Simulation summary

crystal, system, method, remark, result
"m-Hf0.5Zr0.5O2 (001) slab in vacuum (P21/c, 6 cation layers)", "Hf and Zr on alternating planes, each surface covered with 1 HCl per 27 Å² cell", r2SCAN+rVV10, not checked against measurements; sensitive to the arrangement of H, mean bond length of Cl bound to 1 cation (at the face with the higher vacuum level) 2.45 Å; mean Bader charge of Cl bound to 1 cation (at the face with the higher vacuum level) -0.68 e; average bond length of 2-fold coordinated O at the surface with the higher vacuum level 1.98 Å; average Bader charge of 2-fold cation-coordinated oxygen at the higher-vacuum-level surface -1.25 e; average bond length of 3-fold coordinated O at the surface with the higher vacuum level 2.06 Å; average Bader charge of 3-fold cation-coordinated oxygen at the higher-vacuum-level surface -1.29 e
"m-ZrO2 (011) slab in vacuum (P21/c, 8 cation layers)", "HCl adsorbed on both faces, 1 per 38 Å² on each", r2SCAN+rVV10, not checked against measurements, average bond length of surface Cl bonded to 1 cation 2.41 Å; average atoms-in-molecules (AIM) charge per surface Cl atom bonded to 1 cation -0.68 e; mean cation–O bond length for 3-coordinate O at the surface 2.11 Å; mean Bader charge qB of μ_3-O at the surface -1.31 e; mean cation–OH bond distance for 2-fold coordinated OH at the surface 2.19 Å; ⟨q_Bader⟩ of μ_2-OH at the surface -0.68 e